rev-vdW-DF2 gives V₆BiSb₃ (R3m) (remark: doubtful: it includes the strain energy of another functional's geometry) a ΔH_mix relative to V₃Sb₂ (R3̄m) and V₃Bi₂ (R3̄m) of 14.13 meV atom⁻¹.